According to DD-RSH-CAM, SiS<sub>2</sub>O<sub>8</sub> (space group C2/c, No. 15) has a calculated band gap of 11.25 eV.
According to r2SCAN, Al<sub>3</sub>Cd<sub>2</sub>La (space group P6/mmm, No. 191) has a calculated band gap of 0.00 eV.
At the r²SCAN+D3 level, CsLi2BS3 (space group Pnma) shows a scattering efficiency of the strongest Raman line above 50 cm⁻¹ of 181.4 10⁻⁹ per cm and steradian, a scattering efficiency of all the Raman lines above 50 cm⁻¹, longitudinal ones aside of 668.5 10⁻⁹ per cm and steradian, a share of the strongest Raman line in the spectrum's area of 27 % and a highest vibration at Γ, without the longitudinal shift of 881 cm⁻¹.
According to r2SCAN, ScHfTi2Sb2 (space group I4mm) has a shear modulus of 53 GPa and a Young's modulus of 136 GPa.
According to r²SCAN+rVV10, VLaO<sub>4</sub> (space group I4<sub>1</sub>/a, No. 88) has a density of 5.27 g/cm³, an energy above competing phases of -164 meV/atom and a cohesive energy of 6.74 eV/atom.
At the r2SCAN level, IrCa<sub>6</sub>Sr<sub>2</sub> (space group Fm-3m, No. 225) (remark: the magnetic order is undecided) shows a net moment of 0.00 μB/atom.
At the r2SCAN level, PdTe<sub>5</sub> (space group P2/m, No. 10) shows a volume of 29.6 Å³/atom.
According to r2SCAN, InCuSiSe<sub>4</sub> (space group I-4, No. 82) has an electronic permittivity by r2SCAN of 7.55.